Computed values

amorphous Al₂O₃ with a surface fluorine density of 7.2 nm⁻², surface Al atom (bonded to 2 F and O, and to Cl of the adsorbate; 0.2 Å above the adsorbate-free surface's top heavy atom) beside reacted SiHCl3 (split into Cl2HSi (on O) and Cl (on Al)), adsorbed at a surface density of 0.90 × 10¹⁴ per cm² / r²SCAN ΔSCF on r²SCAN+rVV10 geometries (remark: its lab check passed, but had no case like this; one small patch, and a learned potential made the glass; the surface is metastable, as it has a lower form; other products may be lower) / binding energy offset of the aluminum 2p3/2 photoemission peak from the substrate's own peak -0.34 eV / Al 2p3/2 CLS in the initial-state approximation, relative to the substrate peak -0.82 eV / Al 2p3/2 core-level shift from the substrate line (final-state part only) 0.48 eV
AlN(0001) with 3/4 ML of F (1 ML = one per top-layer Al atom), surface Al atom (bonded to 3 N and F; 1.8 Å below the adsorbate-free surface's top heavy atom) beside intact adsorbed InMe3, adsorbed at a surface density of 1.00 × 10¹⁴ per cm² / r²SCAN ΔSCF on r²SCAN+rVV10 geometries (remark: its lab check passed, but had no case like this; the slab has an unscreened polarization field; partly dissociated, with a bond stretched by over 18%; the slab's own field lowers the top's lines by roughly 0.55 eV against the substrate's; at best metastable, as a reacted form is lower; a bond of the surface opens) / binding energy offset of the aluminum 2p3/2 photoemission peak from the substrate's own peak 0.88 eV / Al 2p3/2 CLS in the initial-state approximation, relative to the substrate peak 0.61 eV